Computed values

According to r²SCAN, manganese on a boron site at a coherent twin boundary (CTB) on (111) in cubic BAs [F-43m, no. 216] (rotational twin, defect charge q = -1) has a Bader charge of Mn (on the site nearest the fault plane) of 0.79 e, a distance from Mn to its nearest atom (on the site nearest the fault plane) of 2.311 Å, a Bader charge of Mn (far from the fault) of 0.79 e and a distance from Mn to its nearest atom (far from the fault) of 2.308 Å.

According to r²SCAN, vacancy-mediated Mn diffusion in cubic ZrN [Fm-3m, no. 225] (substituting for N, as a complex with a vacant N site) has a Bader charge of Mn (at the transition state) of -1.28 e, a magnetic moment of Mn (at the transition state) of 0.0 μB, a relaxation volume (at the transition state) of 17.5 Å³, a shortest Mn-N distance (at the transition state) of 1.91 Å and a shortest Mn-Zr distance (at the transition state) of 2.32 Å.